Calculated properties

amorphous InGaZnO4, O atom (bonded to 1 In and 2 Ga; to 2 In and 2 Ga without the defect; 2.82 Å from the defect) at an O vacancy holding one H (charge -1; as H on metal; the missing O was bonded to 3 In and 1 Zn; nearest metals Zn at 1.6 Å, In at 2.0 Å, In at 2.3 Å, In at 2.5 Å and Ga at 3.6 Å)
functional: DFT-r2SCAN
remark: not checked against measurements; a learned potential made the glass; metals trap two of the electrons, and in HSE06 such forms are almost never as stable as charge +1; without the cell's charged background, about 0.2 eV higher per unit of positive charge; with the core hole its sign may differ
initial-state ΔBE(O 1s) vs. the O mean in the defect-free film: -0.09 eV
change in the atom's initial-state O 1s binding energy on introducing the defect: -0.23 eV